Calculated properties

We ran DFT-HSE06 on cubic Pb3InTe4 in Fm-3m and found that its calculated band gap is 0.2 eV. We ran DFT-PBE on tetragonal LaPtAl2Si in I4mm and found that its net magnetic moment μ is 0.0 μB/atom. When C14 Laves phase DyMg2 in P63/mmc is calculated with DFT-PBE (remark: 4f moments left out), the net magnetic moment μ is 0.0 μB/atom. We ran PBEsol+DMFT at 600 K with U = 4.9 eV on monoclinic La2MnMoO6 in P2_1/c (u: 4.9, double counting: following, kelvin: 600) and found that its magnetic-ion contribution to the states at the poorer edge of the DMFT gap (0 if there is no gap or a wide band sets it) is 68 %. When InTaF6 in R-3 is calculated with r2SCAN+U, the net magnetic moment μ is 0.0 μB/atom. When trigonal Li3GdSb2 in P-3m1 is calculated with DFT-r2SCAN, the highest magnetic moment on any atom is 7.07 Bohr magnetons, the magnetic polarization J is 0.00 T and the E(lowest non-FM order) − E(FM) is -1 meV per magnetic atom. We ran r2SCAN+rVV10 on trigonal CaMn2P2 in P-3m1 and found that its ρ is 3.65 g/cm³ and its cohesive energy (E_coh) is 4.24 eV atom⁻¹. We ran DFT-r2SCAN on triclinic MgBe3V8O24 in P1 and found that its net magnetic moment μ is 0.0 μB/atom. In the lab, AgCl (Fm-3m) shows a band gap of 3.2 eV (298 K). When B1 AgCl is calculated with DFT-HSE06, the calculated band gap is 2.4 eV. We ran r2SCAN with spin-orbit coupling on tetragonal CsRa2Br5 in I4/mcm and found that its spin splitting at the top of the valence band with the r2SCAN meta-GGA is 0.000 meV, its Rashba parameter at the VBM (r2SCAN) is 0.00 eV Å, its r2SCAN spin splitting at the conduction band minimum is 0.000 meV, its r²SCAN conduction-band-edge Rashba constant is 0.00 eV Å and its valley splitting at the valence band maximum (r2SCAN) is 0.000 meV. We ran r2SCANh on tetragonal Li3SbS4 in I-42m and found that its calculated minimum direct band gap is 3.40 eV, its bandgap calculated with spin–orbit coupling (SOC) is 3.33 eV, its ρ is 2.59 g/cm³ and its formation energy with respect to competing phases is 5 meV/atom. We ran DFT-r2SCAN on tetragonal Tl4MoO5 in I-4 and found that its ρ is 6.74 g/cm³, its formation energy with respect to competing phases is 85 meV/atom and its cohesive energy (E_coh) is 4.10 eV atom⁻¹. We ran DFT-r2SCAN on hexagonal LaAuSn in P6_3mc and found that its B0 is 73 GPa. We ran DFT-r2SCAN on GdYMg2Au4 in P4/mmm and found that its B0 is 90 GPa. When NaPbSb in P63mc is calculated with DFT-HSE06, the calculated band gap is 0.1 eV. We ran DFT-r2SCAN on orthorhombic TiTa2CAs in Cmcm and found that its mean atomic volume is 14 Å³/atom. We ran DFT-r2SCAN on tetragonal TaNi6Al in P4/mmm and found that its net magnetic moment μ is 0.0 μB/atom. We ran r2SCAN+rVV10 on tetragonal KInAl2Se4 in I422 and found that its net magnetic moment μ is 0.0 μB/atom. When BaCaSb in I4/mmm (element: F) is calculated with r2SCAN+rVV10, the magnitude of ΔV per incorporated F atom is 9.0 Å^3. When orthorhombic CsNaZrS3 in Cmcm is calculated with r2SCAN+rVV10, the E_f is -1.7 eV atom⁻¹. When tetragonal Li2GeVO5 in P4/nmm is calculated with DFT-PBEsol, the ρ is 3.79 g/cm³. When YAlB4 in Pbam is calculated with DFT-r2SCAN, the mean atomic volume is 10 Å³/atom. We ran DFT-r2SCAN on RuAsP in Pmn21 and found that its E_f is -0.6 eV atom⁻¹. We ran DFT-r2SCAN on monoclinic SrLaCrTaO6 in P2_1 and found that its E_f is -3.1 eV atom⁻¹. When tetragonal BaGeN2 in I-42d is calculated with DFT-r2SCAN, the E_f is -0.6 eV atom⁻¹. We ran DFT-r2SCAN on Pt2RhSe6 in P-31m and found that its relative contribution of selenium p orbitals to the density of states at the Fermi energy is 74 %. When cubic RhCd in Pm-3m is calculated with DFT-r2SCAN, the net magnetic moment μ is 0.0 μB/atom. We ran DFT-PBE on Sc3SnB4 in R-3m (no spin) and found that its E_f is -0.8 eV atom⁻¹. When orthorhombic Cs3CoO3(O2) in Ima2 is calculated with r2SCAN+U, the net magnetic moment μ is 0.0 μB/atom. We ran r2SCAN+rVV10 on tetragonal ThNI in P4/nmm and found that its E_f is -2.1 eV atom⁻¹. When HfOsSi in P-62m is calculated with DFT (LDA), the mean atomic volume is 15 Å³/atom. As measured, TiCl3 (phase not stated) has a formation enthalpy of -165 kcal/mol, or -1.79 eV/atom (298 K). We ran DFT-PBE on monoclinic TiCl3 in C2/m and found that its E_f is -1.6 eV atom⁻¹.